First-principles data

The (110) surface of PbBi (P4/mmm, No. 123) (12.5 Å film) was studied in WC (remark: doubtful: it includes the strain energy of another functional's geometry), where its surface energy per unit area equals 0.43 J/m².
NaSn5 (P-421m, No. 113) was studied in AM05 (remark: doubtful), where its density of states N(E) averaged over approximately EF ± 0.4 eV equals 0.244 states/eV per atom.
AgCl (P63mc) was studied in DFT (PBEsol), where its formation enthalpy equals -0.41 eV per atom. In experiments on AgCl (Fm-3m), the formation enthalpy is -30.15 kcal/mol (298 K).
Within r²SCAN+rVV10, a (110) film of GaAs (about 10 Å thick, with Sb for the outermost As) is found to have a VBM depth below vacuum of 4.66 eV.
Within PET-MAD-S 1.6 (machine-learned potential), the (001) surface of Ta3V2C5 (Immm, No. 71) (15.3 Å film) is found to have a surface energy per unit area of 3.66 J/m².
Within DFT (PBEsol), the (110) surface of PbSnO3 (Cmcm) (12.4 Å film) is found to have a VBM depth below vacuum of 5.59 eV.
Within RPBE, the (111) surface of TeS3 (Im-3m) (9.6 Å film) is found to have an electron affinity χ of 5.22 eV.
Within rev-vdW-DF2, neutral antisite Pt on the Se sublattice in sudovikovite (PtSe2) (under +2.4% of biaxial strain in the (0001) plane, 27-atom cell, Se-rich) is found to have a defect formation enthalpy ΔHf of 2.19 eV.